Calculated properties

DFT (LDA) run on Mn-decorated Σ5 (210)[001] symmetric tilt GB in face-centred cubic Cu, on Cu sites, solute coverage 1.17 atoms/nm² finished: magnetic moment of the Mn solute = 3.69 μB